With optB86b-vdW, we obtain for Ag1 Al1 Cu2 [P4mm, No. 99] a D(E) averaged from about 0.2 eV below to about 0.2 eV above E$_F$ of 0.265 states/eV per atom and a mean Fermi velocity ⟨v$_F$⟩ of 11.10 10⁵ m/s.
Calculations on Ca1 In1 Mg1 [P4/nmm, No. 129] (at 2 gigapascals) with LDA (VWN) (remark: doubtful) yield a D(E) averaged from about 0.2 eV below to about 0.2 eV above E$_F$ of 0.416 states/eV per atom.
Calculations on ScPdZnSn [F-43m] with r²SCAN+SOC yield a D(E) averaged from about 0.2 eV below to about 0.2 eV above E$_F$ of 0.410 states/eV per atom and a mean Fermi velocity ⟨v$_F$⟩ of 6.718 10⁵ m/s.
Calculations on Ti4CN3 [P2/m] with BEEF-vdW yield a D(E) averaged from about 0.2 eV below to about 0.2 eV above E$_F$ of 0.367 states/eV per atom.
With HSE06 hybrid DFT, we obtain for InSb [I4/m] (on the lattice of InBi) (remark: doubtful) a D(E) averaged from about 0.2 eV below to about 0.2 eV above E$_F$ of 0.490 states/eV per atom.
With HSE06 hybrid DFT, we obtain for Ag2 H6 Sn1 [P-3m1, No. 164] (remark: doubtful: it relaxed to a cell whose proportions differ from the given one's by over 8%) a D(E) averaged from about 0.2 eV below to about 0.2 eV above E$_F$ of 0.054 states/eV per atom, an elastic constant C$_{11}$ of 23.25 GPa, an elastic constant C$_{12}$ of 70.71 GPa, an elastic constant C$_{13}$ of 1.47 GPa, an elastic constant C$_{33}$ of 6.27 GPa and an elastic constant C$_{44}$ of -1.36 GPa.
With r2SCAN meta-GGA, we obtain for B20 PtAl [P2$_1$3, No. 198] (+0.75% [110]/[001] shear strain) a D(E) averaged from about 0.2 eV below to about 0.2 eV above E$_F$ of 0.192 states/eV per atom, a strain-induced change in total energy of 0.210 meV per atom and a shear stress component of 0.615 GPa.
With DFT (PBEsol), we obtain for Ir2 Mn1 Sc2 Sn1 [P-3m1, No. 164] a D(E) averaged from about 0.2 eV below to about 0.2 eV above E$_F$ of 0.668 states/eV per atom, a spin polarization ratio near the Fermi energy of -19.90 %, a G$_H$ of 43.83 GPa, an E$_{VRH}$ of 118.9 GPa, an elastic constant C$_{11}$ of 228.2 GPa and an elastic constant C$_{12}$ of 104.5 GPa.